Computed values

At the RPBE ΔSCF on r2SCAN+rVV10 geometries level, a surface Si atom (bonded to 4 Ni and Si, and to Cl of the adsorbate; 0.1 Å above the adsorbate-free surface's top heavy atom) beside intact adsorbed MoOCl4 on NiSi(010) (clean surface, Pnma indexing, b = shortest axis) (θ = 0.89 nm⁻²) (remark: its lab check passed, but had no case like this; the thin slab distorts; the surface is metastable, as it has a lower form; at best metastable, as a reacted form is lower) shows a core-level Si 2p3/2 binding energy (from the Fermi level, calibrated to one measured line) of 99.90 eV and a core-level Si 2p3/2 binding-energy shift (relative to the substrate's own line) of 0.23 eV. According to PBEsol ΔSCF on r2SCAN+rVV10 geometries, bare Si(111), with adatoms and rest atoms (2×2) (remark: the real surface's full reconstruction is left out) has a core-level Si 2p3/2 binding energy (interior line, about 4 Å deep, from the vacuum level, calibrated to one measured line) of 104.23 eV. At the RPBE ΔSCF on r2SCAN+rVV10 geometries level, a Si atom (in C6H16NSi; bonded to 2 H and N, and to O of the surface) of reacted SiH3(NiPr2) (split into C6H16NSi (on O) and H (on Mo)) on Mo(110) slab with a p(2×1) array of O adatoms in threefold-coordinated hollows (½ monolayer) (θ = 0.89 nm⁻²) (remark: its lab check passed, but had no case like this; other products may be lower) shows a core-level Si 2p3/2 binding energy (from the Fermi level, calibrated to one measured line) of 101.27 eV. At the r2SCAN ΔSCF on r2SCAN+rVV10 geometries level, a surface Si atom (bonded to 3 Co, and to N of the adsorbate; 0.2 Å above the adsorbate-free surface's top heavy atom) beside intact adsorbed SiH2(NHtBu)2 on bare CoSi2(111), ending in a Si-Co-Si trilayer (coverage 0.91 per nm²) (remark: its lab check passed, but had no case like this; at best metastable, as a reacted form is lower) shows a core-level Si 2p3/2 binding energy (from the Fermi level, calibrated to one measured line) of 99.37 eV, a core-level Si 2p3/2 binding-energy shift (relative to the substrate's own line) of -0.02 eV, an initial-state part of the Si 2p3/2 shift (relative to the substrate's own line) of 0.18 eV and a final-state (screening) part of the Si 2p3/2 shift (relative to the substrate's own line) of -0.20 eV. At the PBEsol ΔSCF on r2SCAN+rVV10 geometries level, a surface Si atom (bonded to 3 O, and to F of the adsorbate; 0.9 Å below the adsorbate-free surface's top heavy atom) beside reacted NF3 (split into FNO (with O from the slab, with no bond to the surface) and 2 × F (on Si)) on dried a-SiO2 slab with a free OH coverage of 1.4 nm⁻² and strained Si exposed at the surface (θ = 0.69 nm⁻²) (remark: its lab check passed, but had no case like this; one small patch, and a learned potential made the glass; the surface is metastable, as it has a lower form; other products may be lower) shows a core-level Si 2p3/2 binding energy (from the vacuum level of the adsorbate-free surface, calibrated to one measured line) of 108.91 eV and a core-level Si 2p3/2 binding-energy shift (relative to the substrate's own line) of 0.34 eV. According to HSE06 ΔSCF on r2SCAN+rVV10 geometries, a surface Si atom (bonded to 3 N; 0.5 Å below the surface's top heavy atom; one of 9 alike) of clean β-Si3N4(0001) surface (remark: its lab check passed, but had no case like this; the surface is metastable, as it has a lower form; less sure, as electrons probably drifted into a level that the hole pulls down) has a core-level Si 2p3/2 binding energy (from the vacuum level, calibrated to one measured line) of 107.43 eV and a core-level Si 2p3/2 binding-energy shift (relative to the substrate's own line) of 0.61 eV. According to PBEsol ΔSCF on r2SCAN+rVV10 geometries, a Si atom (in H7NSi3; bonded to 3 H and N, and to 2 W of the surface) of reacted trisilylamine (split into H8NSi3 (on W) and H (on W)) on uncovered (110) face of tungsten (θ = 0.88 nm⁻²) (remark: its lab check passed, but had no case like this; other products may be lower) has a core-level Si 2p3/2 binding energy (from the Fermi level, calibrated to one measured line) of 100.48 eV. At the HSE06 ΔSCF on r2SCAN+rVV10 geometries level, a Si atom (in Cl3Si; bonded to 3 Cl, and to O of the surface) of reacted SiCl4 (split into Cl3Si (on O) and Cl (on Ga)) on amorphous InGaZnO4 bearing 6.9 OH groups per square nanometer (θ = 0.86 nm⁻²) (remark: its lab check passed, but had no case like this; one small patch, and a learned potential made the glass; the surface is metastable, as it has a lower form; other products may be lower) shows a core-level Si 2p3/2 binding energy (from the vacuum level of the adsorbate-free surface, calibrated to one measured line) of 108.46 eV.